Simulation summary

a (011)-oriented MgCsSiTe₃ surface [P2₁/c, No. 14] was studied in r²SCAN+rVV10, where its EA (semi-local DFT) equals 2.13 eV and its ionization potential (semilocal DFT) equals 4.42 eV.